formula  symmetry  functional  formation enthalpy [eV/atom]  measured
Ga₁₂Zn₃Ag  C2/m  r2SCAN  0.12  -
RhNi₅Cr₂  Immm  r2SCAN  0.03  -
PtY₆Te₃S₂  C2/m  r2SCAN+rVV10  -1.79  -
Pd₄MgLaSb₂  R3̄m  r2SCAN  -0.78  -
U₂BiCs₃S₉  P3̄m1  r2SCAN+rVV10  -1.31  -
PtIr₃B₃  R3̄  r2SCAN  -0.18  -
Ir₁₅Fe₄Mo  P4/mmm  r2SCAN  -0.15  -
Cr₂BiYO₈  F222  r2SCAN+U  -2.21  -
Tl3In2GaI6  C2/m  r2SCAN+rVV10  -0.55  -
CuY₂As₂  P6₃/mmc  r2SCAN  -1.35  -
magnesium antimonide  R3̄c  r2SCAN+rVV10  -0.44  Mg3Sb2 (P-3m1): formation enthalpy -300.1 kJ/mol
RuTeSe  P2₁/c  r2SCAN  -0.44  -
BiCu₂Pd₅Sr₂  P4/mbm  r2SCAN  -0.49  -
C₁₂H₂₀BPSi  P2₁  r2SCAN+rVV10  -0.10  -
BaPrCuTe3  Cmcm  r2SCAN+rVV10  -1.48  -
SnAlZn₂Ba  I4mm  r2SCAN  -0.37  -
CrZrMg  P4/nmm  r2SCAN  0.06  -
TiPt  P21/m  r2SCAN  -1.01  -
InAgRb₂F₆  Fm3̄m  r2SCAN  -2.61  -
KHBr  C2/m  r2SCAN+rVV10  -1.28  -
FeW₅Ta₆  Immm  r2SCAN  -0.07  -
C6H7Cl2N  P-1  r2SCAN+rVV10  -0.20  -
beryllia  P6₃/m  r2SCAN  -2.91  BeO (wurtzite, P63mc): formation enthalpy -609.6 kJ/mol (298 K)
Ti₂Cu₂Eu₂Ba₂O₁₁  P4/mmm  r2SCAN  -2.78  -
SnSrP  P4/nmm  r2SCAN+rVV10  -0.89  -
Pt₂Tm  Fd3̄m  r2SCAN  -1.21  -
Cr₃MnP₆Te₂O₂₄  P1  r2SCAN+U  -2.16  -
Ni₄ScP₃  P4/mmm  r2SCAN  -0.83  -
Na2LiAs  P63/mmc  r2SCAN  -0.65  -
Co₆HfAs₄  P6̄m2  r2SCAN  -0.26  -
Ba₄P  Fdd2  r2SCAN+rVV10  -0.59  -
Cu2Zn  Cmcm  r2SCAN  -0.08  -